DFT results

- Pca2_1 HfO₂ (001) slab in vacuum (4 cation layers), bulk P ∥ c, clean slab, +/− faces set by P as cut: r2SCAN+rVV10 (remark: not checked against measurements; the film left that phase as it relaxed, and what it became depends on the search; the k-mesh can miss a band edge) ionization potential (IP) on the positive-polarization side 7.24 eV, ionisation energy I of the surface with negative bound charge 7.24 eV, electron affinity of the positive polar surface 2.73 eV, Eea (negatively polarised face) 2.73 eV, theoretical band-gap energy (counting any surface states) 4.5 eV
- freestanding (211)-oriented antipolar Pbca ZrO₂ thin film with a thickness of 5 cation layers, indices based on a 10.1 × 5.3 × 5.1 Å unit cell, +1.5% in-plane biaxial strain, no adsorbates: r2SCAN+rVV10 (remark: not checked against measurements; the k-mesh can miss a band edge) two-surface average ionization energy (IE) 6.97 eV, electron affinity averaged over both surfaces 3.00 eV, theoretical band-gap energy (counting any surface states) 4.0 eV
- Pca2_1 Hf₀.₅Zr₀.₅O₂ (101) slab in vacuum (8 cation layers), polarization along the c axis, alternating Hf/Zr layers, per 37 Å² surface cell: 4 adsorbed H₂O per side, 1 H⁺ moved from the positive to the negative side: r2SCAN+rVV10 (remark: the same calculation in HSE06 missed its lab check; some molecules are loosely bound and turn easily; sensitive to the arrangement of H; the k-mesh can miss a band edge) bulk-referenced ionization potential of the positively polarized surface 6.29 eV, ionisation energy from the bulk band edge (polarisation's negative face) 4.96 eV